Simulation summary

[r2SCAN with HSE06 band edges] stannite-type copper magnesium tin sulfide, Li atom occupying a Mg lattice site: (0/-1) charge transition level above the VBM = 0.11 eV, (0/-1) charge transition level below the CBM = 1.37 eV
[r2SCAN with HSE06 band edges] Sr2YAg5S6 [C2/m], Y antisite on the Sr site (remark: further charges may be stable): (+1/0) charge transition level above the VBM = 2.26 eV, (+1/0) charge transition level below the CBM = 0.03 eV